{"formula": "ordered Cd₀.₂₅Zn₀.₇₅Se₀.₂₅Te₀.₇₅", "sg": "No. 38", "case": "(010) plane strained biaxially by +0.5%", "xc": "DFT (r2SCAN)", "volume [Å³ per atom]": 28.8}
{"formula": "TlMgAlI₂Br₄", "sg": "No. 5", "xc": "DFT (r2SCAN)", "remark": "without LO-TO splitting", "highest zone-center phonon frequency [cm⁻¹]": 307}
{"formula": "La₂Ru₄ZnGe₃", "sg": "No. 115", "xc": "DFT-PBEsol", "volume [Å³ per atom]": 18.2}
{"formula": "FeCuB₂", "sg": "No. 44", "xc": "DFT (r2SCAN)", "transverse speed of sound in a polycrystal [km/s]": 3.202, "elastic Debye temperature [K]": 514.9}
{"formula": "NbP₂ (niobium diphosphide)", "sg": "No. 12", "xc": "DFT-PBEsol", "volume [Å³ per atom]": 15.6}
{"formula": "RbLi₂Bi", "sg": "No. 166", "xc": "hybrid DFT (HSE06)", "computed band gap [eV]": 0.67}
{"formula": "HfSnSe₂Te₂", "sg": "No. 12", "xc": "r²SCAN+D3(BJ)", "remark": "doubtful: it relaxed to a cell whose proportions differ from the given one's by over 8%; without LO-TO splitting", "highest zone-center phonon frequency [cm⁻¹]": 203}
{"formula": "CsBa₂O₆At", "sg": "No. 148", "xc": "DFT-PBEsol", "bulk modulus [GPa]": 44}
{"formula": "cubic magnesium peroxide", "xc": "DFT (LDA)", "remark": "doubtful: it includes the strain energy of another functional's geometry", "formation energy [eV per atom]": -1.92, "lab value": "formation enthalpy = -148.9 kcal/mol (298 K)"}
{"formula": "Pb₂TiNbO₆", "sg": "No. 123", "xc": "DFT-PBEsol", "density of states within about 0.2 eV of the Fermi level [states/eV per atom]": 0.242, "shear modulus (Hill average) [GPa]": 76.97, "Young's modulus (Hill average) [GPa]": 203.6, "elastic constant C11 [GPa]": 344.1, "elastic constant C12 [GPa]": 116.7, "elastic constant C13 [GPa]": 115.7}
{"formula": "V₄MoAl", "sg": "No. 123", "case": "external pressure of 4 GPa", "xc": "PBEsol+SOC", "density of states within about 0.2 eV of the Fermi level [states/eV per atom]": 0.802}
{"formula": "CuPSe", "sg": "No. 62", "xc": "OFR2", "density of states within about 0.4 eV of the Fermi level [states/eV per atom]": 0.202}
{"formula": "Sc₄CuRuAg₄", "sg": "No. 65", "xc": "DFT-PBEsol", "remark": "doubtful: the cell and its end members may not have kept one structure", "energy of mixing from Sc2RuAg2 and Sc2CuAg2 in the I4/mmm structure [meV/atom]": 5.025}
{"formula": "Mg6SeTe5", "sg": "R3", "case": "+2% biaxial strain in the (10-10) plane", "xc": "DFT (r2SCAN)", "computed smallest direct gap [eV]": 2.720}
{"formula": "NbPd6Zn", "sg": "P4/mmm", "xc": "DFT (r2SCAN)", "volume [Å³ per atom]": 14.9}
{"formula": "K₂PtS₂", "sg": "No. 71", "case": "(010) in-plane biaxial strain of +3%, no out-of-plane cell relaxation", "xc": "DFT-PBEsol", "remark": "without LO-TO splitting", "highest zone-center phonon frequency [cm⁻¹]": 339}
{"formula": "HfIrCo4", "sg": "F-43m", "xc": "r²SCAN+rVV10", "remark": "doubtful: it includes the strain energy of another functional's geometry", "formation energy [eV per atom]": -0.31}
{"formula": "ZrTaSi", "sg": "No. 139", "xc": "DFT (r2SCAN)", "density of states within about 0.4 eV of the Fermi level [states/eV per atom]": 0.471}
{"formula": "ordered BaPtZn₀.₅Cd₀.₅", "sg": "No. 12", "xc": "DFT-PBEsol", "volume [Å³ per atom]": 26.3}
{"formula": "Cd₂ZnO₃", "sg": "No. 9", "xc": "r²SCAN50", "computed smallest direct gap [eV]": 4.384}
{"formula": "CaAuZn₂Si", "sg": "No. 107", "case": "-3.6% [100] uniaxial strain", "xc": "WC", "density of states within about 0.2 eV of the Fermi level [states/eV per atom]": 0.341}
{"formula": "O1-NiO2", "sg": "P-3m1", "xc": "r²SCAN+D3(BJ)", "remark": "without LO-TO splitting", "highest zone-center phonon frequency [cm⁻¹]": 683}
{"formula": "MgTi₂O₄", "sg": "No. 227", "case": "+2% [001] uniaxial strain", "xc": "HSEsol", "volume [Å³ per atom]": 10.6}
{"formula": "SrIr₂In₂", "sg": "No. 139", "xc": "r²SCAN+rVV10", "formation energy [eV per atom]": -0.40}
{"formula": "Ca₂ThTe₂S₂", "sg": "No. 65", "xc": "DFT (r2SCAN)", "static dielectric constant": 14.4}
{"formula": "CsAuMgTe2", "sg": "Cmme", "case": "-1.5% biaxial strain in the (010) plane", "xc": "SevenNet-0 (machine-learned potential)", "remark": "without LO-TO splitting", "highest zone-center phonon frequency [cm⁻¹]": 244}
{"formula": "Pb₆CdSe₇", "sg": "No. 139", "xc": "DFT-PBEsol", "formation energy [eV per atom]": -0.52}
{"formula": "Ti₂RuAl₃", "sg": "No. 156", "xc": "vdW-DF-C09", "formation energy [eV per atom]": -0.18}
{"formula": "2H-YCuO₂", "xc": "DFT-PBEsol", "remark": "without LO-TO splitting", "highest zone-center phonon frequency [cm⁻¹]": 730}
{"formula": "Fe₈Co₂InSn", "sg": "No. 139", "xc": "DFT-PBEsol", "net magnetic moment [μB per atom]": 1.73}
{"formula": "ZrZn₂Sb", "sg": "No. 119", "xc": "DFT-PBEsol", "elastic Debye temperature [K]": 364.0}
{"formula": "wurtzite BeO", "sg": "P63mc", "case": "-1% biaxial strain in the (10-10) plane", "xc": "DFT (r2SCAN)", "energy relative to the unstrained cell [meV/atom]": 2.451, "mean in-plane stress, positive in tension [GPa]": -5.286}